Computed values

r2SCAN+rVV10 predicts that the reaction PH2* + H* → PH* + H2(g) (elimination from an adsorbed fragment; the group's H leaves with the other site's H) at neighbouring atoms of two dimers in one row (Ge-PH2 and Ge-H) on hydrogen-passivated (2×1) reconstruction of the germanium (001) surface, outside the reaction site (in-plane supercell area 2.56 nm²) (remark: not checked against measurements; a spin crossing wasn't calculated; its electronic state is in doubt; the path's product lies well above the lowest) has a reverse activation barrier measured from the adsorbed final state of 0.05 eV.
rev-vdW-DF2//r2SCAN+rVV10 gives the etch step (*N)SiF3 + H(g) → *N• + SiHF3(g) (H• breaking the last Si-N back bond, from the Si side; once the site has reacted with 2 HF) on β-Si3N4(0001) with a mixed termination of 6.0 NH2 nm⁻² and 6.0 NH nm⁻² (A_cell = 1.50 nm²) (remark: r2SCAN+rVV10 missed its lab check on barriers; a lower path may exist; any barrier to the etchant's arrival is left out; semilocal DFT tends to lower or remove radicals' barriers; the saddle covers only a later part of the step; the saddle covers only part of the step) an E(TS) − E(adsorbed products) of 0.24 eV.
HISS predicts that a near-interface Si dangling bond with three C back-bonds at SiO2/4H-SiC(1-100) (0.2 Å into the 4H-SiC from interface 1, total charge 0, reaction: Si• + HF → Si-F + H) (remark: one path at one site in one model; the released atom ends up bonded, not free; a higher saddle may be missing; the products have a lower arrangement; not checked against measurements) has a reverse barrier of 0.86 eV.